Simulation summary

AuCuAgIn4 [#1] was studied in r2SCAN+D3(BJ)-ATM, where its density of states within about 0.4 eV of the Fermi level equals 0.360 states/eV per atom.
Within HSE, a Se substitutional on Sb (Se_{Sb}) (next to 1 Al and 3 In) in InAl5P4Sb2 [#156] (1/6 substitution) is found to have a density of states within about 0.4 eV of the Fermi level of 0.162 states/eV per atom.